Simulation summary

Compound; Space group; Case; Theory; Remark; Result
GePb4C4Sn; I-4; -; PET-OMAD-S (machine-learned potential); -; "elastic modulus C44 50.40 GPa; Γ-point frequency of the computational cell's topmost phonon branch 538.6 cm-1; ν_H 0.291; longitudinal sound velocity v_l (polycrystalline) 3.884 km/s; transverse acoustic velocity v_T in polycrystalline form 2.108 km/s; Θ_D (elastic) 258.7 K"
half-Heusler TiRhBi; -; -; MS2; -; cell volume per atom 19.9 Å³ per atom
NbOIBr2; C2; -; r²SCAN+D3(BJ); -; lowest zone-center optical phonon frequency (negative if imaginary) 34.48 cm-1
Ca2SnS4; Pbam; -; PBEsol; -; formation enthalpy -1.45 eV/atom
SrNi4O8; R-3m; -; MACE-MPA-0 (machine-learned potential); doubtful: the cell is unstable against strain in DFT; "polycrystalline shear modulus in the Voigt-Reuss-Hill approximation 54.92 GPa; modulus of elasticity (Hill average) 145.1 GPa; elastic modulus C11 236.7 GPa; elastic modulus C12 118.4 GPa; elastic modulus C13 62.64 GPa; elastic modulus C33 254.4 GPa"
AuGeP; R3m; -; PET-OMat-S (machine-learned potential); -; lowest zone-center optical phonon frequency (negative if imaginary) -29.63 cm-1
laitakarite (Bi4Se3); R-3m; -; r²SCAN+rVV10; without LO-TO splitting; top zone-centre optical mode 167 cm-1
CaY2Cu2Au; I4mm; keeping the CaY2Pt2Au lattice; optB86b-vdW; -; calculated E_g 0.00 eV